| compound | space group | method | remark | CaHf₂Ir₂–CaZr₂Ir₂ mixing energy (I4/mmm endmembers as reference) [meV atom⁻¹] |
|---|---|---|---|---|
| tetragonal CaHfZrIr₂ | I-4m2, #119 | MS2 | doubtful: it includes the strain energy of another functional's geometry | 2.184 |